Simulation summary

* rhenium at the Σ5 (310)[001] symmetric tilt grain boundary in bcc molybdenum, solute coverage of one atom per 0.78 nm²: r²SCAN (remark: only its sign was checked against measurements) Rice-Wang change in the work of separation per solute atom (negative if embrittling) (solute left where the cleavage finds it) 0.21 eV, change in the work of separation per area (solute left where the cleavage finds it) 0.04 J/m²